Computed values

Cd4SiS6 in #9, conduction electrons | r²SCAN with spin–orbit coupling | highest power factor over relaxation time (300 K): 1.9 ×10¹⁰ W/(m K² s) | highest power factor over relaxation time (600 K): 5.2 ×10¹⁰ W/(m K² s) | highest power factor over relaxation time (900 K): 9.5 ×10¹⁰ W/(m K² s)